Calculated properties

amorphous In-Ga-O with In:Ga = 1:5, O atom (bonded to 3 Ga at 1.88 to 1.96 Å), undefected host, quenched structure no. 6
functional: r²SCAN
remark: such values missed their lab check; a learned potential made the glass
¹⁷O C_Q: 5.70 MHz
ηQ: 0.29

amorphous In-Ga-Zn oxide (In:Ga:Zn = 2:3:1), O atom (bonded to 1 In and 2 Ga; 2.72 Å from the defect) at interstitial H (charge -1; as H on metal; nearest metals Ga at 1.6 Å, In at 1.9 Å, Ga at 2.9 Å, In at 3.3 Å and Ga at 3.4 Å)
functional: HSE06 on r2SCAN geometries
remark: such values missed their lab check; a learned potential made the glass; usually not the lowest form at this charge; includes a lasting rearrangement of the glass
¹⁷O C_Q: -3.31 MHz

amorphous In-Ga-Zn-O (In:Ga:Zn = 5:1:6), O atom (bonded to 3 In; 2.91 Å from the defect) at an O vacancy (charge +2; the missing O was bonded to 2 In and 2 Zn; nearest metals Zn at 2.1 Å, In at 2.2 Å, In at 2.6 Å, Zn at 2.8 Å and Zn at 3.1 Å)
functional: LAK on r2SCAN geometries
remark: such values missed their lab check; a learned potential made the glass
¹⁷O C_Q: 5.12 MHz

amorphous In-Ga-Zn-O (In:Ga:Zn = 2:1:1), O atom (bonded to 1 In, 1 Ga and 1 Zn; 2.79 Å from the defect) at interstitial H (charge -1; as H on metal; nearest metals Ga at 1.6 Å, In at 2.6 Å, Ga at 2.7 Å, Zn at 2.7 Å and Ga at 2.8 Å)
functional: HSE06 on r2SCAN geometries
remark: such values missed their lab check; a learned potential made the glass; usually not the lowest form at this charge
¹⁷O C_Q: 5.81 MHz

amorphous In-Ga-Zn oxide (In:Ga:Zn = 2:1:3), O atom (bonded to 1 In and 3 Zn; 2.73 Å from the defect) at an O vacancy holding two H (charge +2; as one H on metal and a hydroxyl; the missing O was bonded to 3 In and 1 Zn; nearest metals In at 2.1 Å, In at 2.1 Å, Zn at 2.5 Å, In at 2.6 Å and Zn at 3.2 Å)
functional: LAK on r2SCAN geometries
remark: such values missed their lab check; a learned potential made the glass
¹⁷O C_Q: -0.73 MHz

amorphous In-Ga-Zn oxide (In:Ga:Zn = 1:3:2), O atom (bonded to 1 In, 1 Ga and 2 Zn; 3.92 Å from the defect) at an O vacancy holding two H (charge 0; as two H on metals; the missing O was bonded to 2 Ga and 2 Zn; nearest metals Zn at 1.9 Å, Ga at 2.0 Å, Ga at 2.1 Å, Zn at 2.4 Å and Zn at 3.4 Å)
functional: LAK on r2SCAN geometries
remark: such values missed their lab check; a learned potential made the glass
¹⁷O C_Q: 3.90 MHz

amorphous Ga-Zn oxide (Ga:Zn = 5:1), O atom (bonded to 3 Ga at 1.82 to 1.97 Å), defect-free, quenched sample 7
functional: r²SCAN
remark: such values missed their lab check; a learned potential made the glass
¹⁷O C_Q: 5.75 MHz
ηQ: 0.53

amorphous In-Ga-Zn-O (In:Ga:Zn = 3:1:2), O atom (bonded to 3 In and 1 Ga; 3.32 Å from the defect) at interstitial H (charge +1; as a hydroxyl; nearest metals Zn at 2.5 Å, In at 2.5 Å, In at 2.8 Å, In at 2.9 Å and Ga at 2.9 Å)
functional: HSE06 on r2SCAN geometries
remark: such values missed their lab check; a learned potential made the glass
¹⁷O C_Q: 3.44 MHz